{"compound": "trigonal In₂SeS", "space_group": "P-3m1, #164", "system": "neutral In on the S site (InS), 32-atom cell, from the pure elements", "method": "DFT (LDA)", "remark": "doubtful: it includes the strain energy of another functional's geometry", "formation energy [eV]": 2.88}
{"compound": "monoclinic AuSc₄Se₃", "space_group": "P2/c, #13", "system": "neutral H interstitial (Hᵢ), 32-atom cell, from the pure elements", "method": "DFT (LDA)", "remark": "doubtful: it includes the strain energy of another functional's geometry", "formation energy [eV]": -0.35}
{"compound": "monoclinic Ga₃B₃NAs₅", "space_group": "P2, #3", "system": "neutral B vacancy defect (VB) (next to 4 As), 24-atom cell, from the pure elements", "method": "r2SCAN+rVV10", "remark": "doubtful", "formation energy [eV]": 0.30}
{"compound": "tetragonal RuPbBa₂O₆", "space_group": "I4/m, #87", "system": "neutral O vacancy defect (VO) (6-fold site), 30-atom cell, from the pure elements", "method": "r2SCAN+rVV10", "remark": "doubtful: it includes the strain energy of another functional's geometry", "formation energy [eV]": 2.22}
{"compound": "triclinic MoTi₄", "space_group": "P-1, #2", "system": "neutral Ti on the Mo site (TiMo), 30-atom cell, Ti-rich", "method": "r2SCAN+SOC", "remark": "doubtful: it includes the strain energy of another functional's geometry", "formation energy [eV]": 0.30}
{"compound": "trigonal Zn₅HgS₆", "space_group": "P3m1, #156", "system": "neutral Zn vacancy defect (VZn) (site 1 of 5), 36-atom cell, from the pure elements", "method": "MS1", "remark": "doubtful: it includes the strain energy of another functional's geometry", "formation energy [eV]": 4.16}
{"compound": "cubic In₂Ni₆C", "space_group": "Fm-3m, #225", "system": "neutral C self-interstitial (Cᵢ), 36-atom cell, from the pure elements", "method": "PET-OMat-S (machine-learned potential)", "formation energy [eV]": 0.91}
{"compound": "trigonal Mo₃TiS₂Se₆", "space_group": "P3m1, #156", "system": "neutral S vacancy defect (VS) (site 1 of 2), 48-atom cell, from the pure elements", "method": "r2SCAN+rVV10", "formation energy [eV]": 3.71}
{"compound": "Pd2Ag5", "space_group": "P-1", "system": "neutral Ag vacancy (next to 6 Ag and 6 Pd), 28-atom cell, Ag-rich", "method": "PET-MAD-S 1.6 (machine-learned potential)", "formation energy [eV]": 1.29}
{"compound": "Sr2CdTeO6", "space_group": "C2/m", "system": "neutral O vacancy (3-fold site), 30-atom cell, from the pure elements", "method": "DFT-PBEsol", "formation energy [eV]": 3.06}
{"compound": "triclinic Al₃Ga₂Zn₂", "space_group": "P-1, #2", "system": "neutral Al vacancy defect (VAl) (next to 6 Al, 3 Ga and 3 Zn), 28-atom cell, from the pure elements", "method": "DFT-HSE06", "remark": "doubtful: it includes the strain energy of another functional's geometry", "formation energy [eV]": 0.26}
{"compound": "monoclinic Lu₃Y₂LaO₉", "space_group": "Cm, #8", "system": "neutral Lu on the Y site (LuY) (site 1 of 2), 30-atom cell, from the pure elements", "method": "optB88-vdW", "remark": "doubtful: it includes the strain energy of another functional's geometry", "formation energy [eV]": 0.16}